gas-phase reaction MoH2Cp2 + Si(OH)(NH2)3 → MoH2(OSi(NH2)3)Cp + CpH, second reactant: a molecular model of a silanol on nitride; surface modeled: silicon nitride by ωB97X-D3(BJ) (remark: another of the model's groups binds in the highest saddle, which may lie too low) → ΔZPE‡ (singlet, relative to separated reactants) -7.0 kJ mol⁻¹